Task: estimate the r2SCAN meta-GGA result for La2GaP [Cmcm].
Answer: density 5.48 g/cm³, formation energy with respect to competing phases 11 meV/atom, cohesive energy per atom 4.77 eV per atom and DOS(E_F) 0.55 per eV per atom

Q: What does r²SCAN+rVV10 give for cubic Rb₂Pb₂O₃ [#199]?
A: The density is 6.46 g/cm³, the formation energy with respect to competing phases is -55 meV/atom and the cohesive energy per atom is 3.74 eV per atom.

Task: estimate the r2SCAN meta-GGA result for monoclinic BiCd₄O(BO₃)₃ [#8].
Answer: density 6.42 g/cm³, formation energy with respect to competing phases 2 meV/atom and cohesive energy per atom 4.81 eV per atom

Task: estimate the r²SCAN+rVV10 result for monoclinic Bi₃ScSe₆ [#11].
Answer: density 6.95 g/cm³, formation energy with respect to competing phases 85 meV/atom and cohesive energy per atom 3.54 eV per atom

Q: What does r2SCAN meta-GGA give for MgGeAs2 [I-42d]?
A: The density is 4.16 g/cm³, the formation energy with respect to competing phases is 7 meV/atom and the cohesive energy per atom is 3.18 eV per atom.

Task: estimate the r²SCAN+rVV10 result for tetragonal Sr₅Au₂O₈ [#139].
Answer: density 7.17 g/cm³, formation energy with respect to competing phases -37 meV/atom and cohesive energy per atom 4.94 eV per atom

Task: estimate the r2SCAN meta-GGA result for triclinic ordered Ge₀.₄₃₇₅Si₀.₅₆₂₅ [#1].
Answer: density 3.73 g/cm³, formation energy with respect to competing phases 8 meV/atom and cohesive energy per atom 4.32 eV per atom

Q: What does r2SCAN meta-GGA give for triclinic NiSi₁₅(CN₂)₈N₁₆ [#1]?
A: The density is 2.33 g/cm³, the formation energy with respect to competing phases is 146 meV/atom and the cohesive energy per atom is 5.82 eV per atom.

Q: What does r2SCAN meta-GGA give for orthorhombic Gd₃AlO₆ [#36]?
A: The density is 7.25 g/cm³, the formation energy with respect to competing phases is 12 meV/atom and the cohesive energy per atom is 6.90 eV per atom.

Q: What does r2SCAN meta-GGA give for tetragonal Tb₂Cu₃Ga₅ [#115]?
A: The density is 8.26 g/cm³, the formation energy with respect to competing phases is 27 meV/atom and the DOS(E_F) is 0.31 per eV per atom.

Task: estimate the r2SCAN meta-GGA result for Lu12FeTa3O28 [C2].
Answer: density 9.51 g/cm³, formation energy with respect to competing phases 8 meV/atom and cohesive energy per atom 7.15 eV per atom

Q: What does r2SCAN meta-GGA give for orthorhombic Nb₅Ru [#65]?
A: The density is 9.13 g/cm³, the formation energy with respect to competing phases is 4 meV/atom, the cohesive energy per atom is 6.58 eV per atom and the DOS(E_F) is 0.73 per eV per atom.